HfTiSnS6 (space group P3m1, No. 156) | HSE12s | calculated widest gap in the density of states around EF 1.333 eV | calculated highest occupied to lowest unoccupied eigenvalue gap 1.333 eV
SrTeO4 (space group C2/c) | DFT (PBEsol) | softest optical mode frequency at q = 0 (negative if unstable) 70.09 cm-1 | one-third of the trace of the high-frequency dielectric tensor 3.859 | directionally averaged long-wavelength refractive index 1.964
tetragonal CsAgCl2, (100) face, t_film = 5.0 Å | HSEsol | EA 2.47 eV
CrTeSe4 (space group P2/m) | rev-vdW-DF2 | total magnetic moment per atom 0.36 μB/atom
Li2Ba2ZrS5 (space group C2/m, No. 12), (010) face, t_film = 4.0 Å | DFT (PBEsol) | surface energy γ 0.52 J m-2
Sn3Sb6Te11Se (space group Cm, No. 8) | r²SCAN+rVV10 | calculated E_gap 0.43 eV
HfZr2TiS8 (space group Pm), sheet, 1 layer | HSE06+D3 | cleavage energy 0.25 J m-2
BaCaCdSb2 (space group Cmc21, No. 36), (100) face, t_film = 7.1 Å | DFT (r2SCAN) | ionization potential (IP) 3.73 eV
Al2PAs (space group Pmn21, No. 31), (100) face, t_film = 5.9 Å | MS1 | EA 4.30 eV
Pt3PdSe8 (space group R-3m, No. 166), 2D sheet, 1-layer-thick film | rVV10 | EA 4.93 eV
ZnPb4Se4Te (space group I4mm, No. 107) | DFT (PBEsol) | V/N 27.8 Å³ per atom
MnFe2Ni3 (space group P4/nmm, No. 129) | HISS | calculated E_gap 0.00 eV